[DFT (LDA)] NaCaP in F-43m (remark: doubtful): hole effective mass (harmonic mean over directions) = 3.371 m₀
[DFT-PBEsol] V2Zn2MgO8 in C2/m, monoclinic: hole effective mass (harmonic mean over directions) = 1.439 m₀, G_H = 53.87 GPa, VRH Young's modulus = 141.6 GPa, highest phonon frequency at q = 0 for the cell used in the calculation = 849.1 cm^-1, E_mix (ref. Mg3V2O8 and Zn3V2O8, both R-3m) = -2.023 meV per atom, Poisson's ratio ν_H in the Hill approximation = 0.315
[DFT-PBEsol] Ca3SiN3 in R-3, rhombohedral: hole effective mass (harmonic mean over directions) = 1.035 m₀, G_H = 59.43 GPa, VRH Young's modulus = 146.2 GPa, elastic stiffness coefficient c11 = 179.2 GPa, elastic stiffness coefficient c12 = 50.73 GPa, elastic stiffness coefficient c13 = 53.87 GPa
[DFT-HSE06] NbCoGe in F-43m (remark: doubtful): hole effective mass (harmonic mean over directions) = 0.600 m₀